DFT results

compound & symmetry & system & method & remark & mean atomic volume [Å^3/atom] \\
\hline
Mg$_3$STe$_2$ & P$\bar{3}$m1 & +2% (10$\bar{1}$0) biaxial strain & LDA+SOC & - & 22.9 \\
Ta$_3$RuN$_4$ & P$\bar{3}$m1 & - & r2SCAN-L & - & 10.7 \\
HgPbF$_6$ & R$\bar{3}$ & - & r2SCAN & doubtful: two programs disagree under PBEsol & 16.0 \\
NbZnPt$_2$ & P4/mmm & - & PBEsol & - & 15.2 \\
Zr2TiRh & P4/mmm & - & MACE-MPA-0 (machine-learned potential) & - & 18.9 \\
Hf3Zr3Rh4Cu2 & I4/mmm & - & PBEsol & - & 16.9 \\
HfSnO$_4$ & C2/c & - & SevenNet-l3i5 (machine-learned potential) & - & 11.7 \\
CaPtAs$_2$O$_8$ & C2/m & -1% (001) biaxial strain & PET-MAD-S 1.6 (machine-learned potential) & - & 12.9 \\